Calculations on ordered GaP0.2As0.4Sb0.4(11-20) [R3m] (slab thickness = 4.1 Å) with HSE03 yield a computed band gap of 1.83 eV.

Calculations on PbSnSTe(11-20) [R3m] (slab thickness = 8.8 Å) with PBE yield an ionization energy of 4.56 eV.